Calculated properties

Crystal & Space group & System & Functional & Volume [Å^3/atom] \\
\hline
Cu₂InGaTe₄ & I4̄ & under biaxial strain of +0.75% in the (110) plane & r2SCAN & 29 \\
Ba2BeN2 & I4/mmm & - & PET-MAD-S 1.6 (machine-learned potential) & 20 \\